Calculated properties

| Crystal | Symmetry | Case | Method | Result |
|---|---|---|---|---|
| monoclinic ordered Sn$_{0.25}$Ge$_{0.75}$S | Pm, monoclinic | (001) in-plane biaxial strain of +1.2% | r2SCAN+rVV10 | energy relative to the unstrained cell 1.801 meV/atom; mean in-plane stress, positive in tension 1.073 GPa |
| trigonal In$_{2}$Ga$_{2}$As$_{3}$Sb | P3m1, trigonal | (0001) in-plane biaxial strain of +0.5% | PBEsol | energy relative to the unstrained cell 0.489 meV/atom; mean in-plane stress, positive in tension 0.573 GPa |
| 2H-GaP | - | (11$\bar{2}$0) in-plane biaxial strain of -0.75% | PET-MAD-S 1.6 (machine-learned potential) | energy relative to the unstrained cell 1.225 meV/atom; mean in-plane stress, positive in tension -1.320 GPa |
| tetragonal YInGa$_{2}$N$_{4}$ | I$\bar{4}$, tetragonal | (001) in-plane biaxial strain of -3.6% | r2SCAN | energy relative to the unstrained cell 16.31 meV/atom; mean in-plane stress, positive in tension -5.573 GPa |
| cubic Rh$_{4}$Sn$_{3}$Pb$_{5}$ | P$\bar{4}$3m, cubic | under uniaxial strain of +2.4% in the [110] direction, other dimensions fixed | SevenNet-l3i5 (machine-learned potential) | energy relative to the unstrained cell 3.932 meV/atom; uniaxial stress, positive in tension 2.137 GPa |
| monoclinic Ge$_{3}$S$_{5}$Se | Cm, monoclinic | (001)-plane biaxial strain: +3%, cell clamped out of plane | SCAN+rVV10 | energy relative to the unstrained cell 11.87 meV/atom; mean in-plane stress, positive in tension 2.879 GPa |
| cubic TaNiGa | F$\bar{4}$3m, cubic | (001) in-plane biaxial strain of -2% | MS-PBEl | energy relative to the unstrained cell 14.07 meV/atom; mean in-plane stress, positive in tension -7.183 GPa |
| B1 AlN | - | (001) in-plane biaxial strain of +2.4% | r2SCAN | energy relative to the unstrained cell 13.64 meV/atom; mean in-plane stress, positive in tension 10.73 GPa |
| tetragonal In$_{2}$AlBN$_{4}$ | I$\bar{4}$, tetragonal | -1% strain applied along the [110] axis | PBEsol | energy relative to the unstrained cell 0.972 meV/atom; uniaxial stress, positive in tension -2.645 GPa |
| trigonal InGaSSe | P3m1, trigonal | (0001) in-plane biaxial strain of -1.5% | LDA | energy relative to the unstrained cell 3.579 meV/atom; mean in-plane stress, positive in tension -1.589 GPa |
| tetragonal BeO | P4$_{2}$/mnm, tetragonal | -1% strain applied along the [110] axis | Tersoff (force field) | energy relative to the unstrained cell 1.193 meV/atom; uniaxial stress, positive in tension -4.232 GPa |
| orthorhombic TiGeSi$_{2}$O$_{8}$ | Immm, orthorhombic | (001) in-plane biaxial strain of -1.6% | PBEsol | energy relative to the unstrained cell 11.41 meV/atom; mean in-plane stress, positive in tension -13.33 GPa |
| rhombohedral In$_{2}$Al$_{5}$As$_{4}$Bi$_{3}$ | R3m, rhombohedral | under uniaxial strain of +1.6% in the [1$\bar{1}$00] direction, other dimensions fixed | HSE06 | energy relative to the unstrained cell 2.056 meV/atom; uniaxial stress, positive in tension 1.535 GPa |
| Heusler ZrRu$_{2}$Sn | - | (001) in-plane biaxial strain of -1% | HISS | energy relative to the unstrained cell 4.725 meV/atom; mean in-plane stress, positive in tension -4.725 GPa |
| tetragonal TiVSi | P4/nmm, tetragonal | -1% strain applied along the [100] axis | MACE-MPA-0 (machine-learned potential) | energy relative to the unstrained cell 0.020 meV/atom; uniaxial stress, positive in tension -0.079 GPa |
| Al3NAs2 | I-4m2 | +1.5% uniaxial strain along [110] | mBEEF | energy relative to the unstrained cell 1.622 meV/atom; uniaxial stress, positive in tension 2.031 GPa |
| Ti6N | P-31m | +1.5% biaxial strain in the (0001) plane | GFN1-xTB (tight binding) | energy relative to the unstrained cell 6.185 meV/atom; mean in-plane stress, positive in tension 3.971 GPa |
| rhombohedral B$_{5}$Bi$_{2}$As$_{2}$Sb | R3m, rhombohedral | (0001) in-plane biaxial strain of +1% | r2SCAN | energy relative to the unstrained cell 2.748 meV/atom; mean in-plane stress, positive in tension 2.496 GPa |
| wurtzite BeS | - | (0001) in-plane biaxial strain of +1% | PET-MAD-S 1.6 (machine-learned potential) | energy relative to the unstrained cell 2.079 meV/atom; mean in-plane stress, positive in tension 2.260 GPa |
| trigonal ordered Ga$_{0.25}$In$_{0.75}$As | P$\bar{3}$m1, trigonal | +3% shear, axes [1$\bar{1}$00] and [0001] | PBEsol | energy relative to the unstrained cell 2.270 meV/atom; shear stress 0.958 GPa |
| trigonal Tl$_{2}$ZrF$_{6}$ | P$\bar{3}$m1, trigonal | (0001)-plane biaxial strain: +3%, cell clamped out of plane | PBEsol | energy relative to the unstrained cell 5.179 meV/atom; mean in-plane stress, positive in tension 1.408 GPa |
| rhombohedral ordered Mg$_{0.5}$Zn$_{0.5}$S | R3m, rhombohedral | (0001) in-plane biaxial strain of -4.5% | r2SCAN | energy relative to the unstrained cell 38.27 meV/atom; mean in-plane stress, positive in tension -6.693 GPa |
| O1-NiO$_{2}$ | - | under uniaxial strain of +1.5% in the [1$\bar{1}$00] direction, other dimensions fixed | r2SCAN+D3(BJ) | energy relative to the unstrained cell 2.362 meV/atom; uniaxial stress, positive in tension 5.635 GPa |
| monoclinic Rb$_{2}$I$_{2}$BrCl | Cm, monoclinic | +1.12% shear, axes [001] and [010] | r2SCAN | energy relative to the unstrained cell 0.156 meV/atom; shear stress 0.102 GPa |
| wurtzite ZnO | - | +4.5% shear, axes [1$\bar{1}$00] and [11$\bar{2}$0] | PBEsol | energy relative to the unstrained cell 2.926 meV/atom; shear stress 1.774 GPa |
| rhombohedral CdGaAsS | R3m, rhombohedral | (0001) in-plane biaxial strain of +2% | LDA | energy relative to the unstrained cell 7.593 meV/atom; mean in-plane stress, positive in tension 2.620 GPa |
| CdHgS2 | C2 | +2.4% biaxial strain in the (010) plane | PBEsol | energy relative to the unstrained cell 6.017 meV/atom; mean in-plane stress, positive in tension 1.787 GPa |
| monoclinic Y$_{5}$InN$_{6}$ | P2/m, monoclinic | (010)-plane biaxial strain: +2.4%, cell clamped out of plane | PBEsol | energy relative to the unstrained cell 19.56 meV/atom; mean in-plane stress, positive in tension 8.811 GPa |
| monoclinic ordered Si$_{0.5}$Ge$_{0.25}$Sn$_{0.25}$ | Cm, monoclinic | -0.5% strain applied along the [010] axis | r2SCAN | energy relative to the unstrained cell 0.218 meV/atom; uniaxial stress, positive in tension -0.578 GPa |
| orthorhombic Ba$_{2}$Tl$_{2}$O$_{5}$ | Ima2, orthorhombic | (001) in-plane biaxial strain of -2.4% | r2SCAN | energy relative to the unstrained cell 9.655 meV/atom; mean in-plane stress, positive in tension -3.589 GPa |
| InSbS3 | Cmc21 | +1.2% uniaxial strain along [010] | rVV10 | energy relative to the unstrained cell 0.412 meV/atom; uniaxial stress, positive in tension 0.438 GPa |
| 2H-WSe$_{2}$ | P6$_{3}$/mmc, hexagonal | (0001) in-plane biaxial strain of +2.25% | PET-OMat-S+D3(BJ) (machine-learned potential) | energy relative to the unstrained cell 13.49 meV/atom; mean in-plane stress, positive in tension 4.666 GPa |